When the initial uptake of tricarbonyl(trimethylenemethane)ruthenium after the inhibitor acetic acid (100 Pa; a layer with a one-molecule gap in each cell wherever it stays) on Si(100)-(2×1) surface with two H per dimer (one on each atom) versus an amorphous SiO2 surface with 4.1 OH sites per nm² (precursor at 10 Pa) is calculated with transition-state theory on optB88-vdW//r²SCAN+rVV10 (no better than guessing on published processes) (remark: r2SCAN+rVV10 missed its lab check on sticking probabilities; first steps on ideal surfaces, not a film's selectivity; one patch of a glass that a learned potential made; the reference surface relaxed to a lower form; the slab has a lower form; this approach missed its lab check on selectivity; uptake on H-terminated Si is rough), the log10 uptake rate ratio (H-terminated Si/SiO2) at 150 °C is -4.7.